According to OFR2, the (100) surface of RhPt3 (I4/mmm) (9.7 Å film) has an electronic DOS in a window of about ±0.2 eV centered on the Fermi energy of 1.848 states/eV per atom.
At the HSE06 hybrid DFT level, the MgHfZn₂ (110) surface (Fm-3m) (6.9 Å film) shows an electronic DOS in a window of about ±0.2 eV centered on the Fermi energy of 0.402 states/eV per atom.
According to r2SCAN meta-GGA, the Pd₅Au₂Te (100) surface (I4/mmm) (6.1 Å film) has an electronic DOS in a window of about ±0.2 eV centered on the Fermi energy of 0.702 states/eV per atom.
At the DFT (PBEsol) level, the WRh₃ (001) surface (Pmmn) (14.2 Å film) shows an electronic DOS in a window of about ±0.2 eV centered on the Fermi energy of 1.006 states/eV per atom.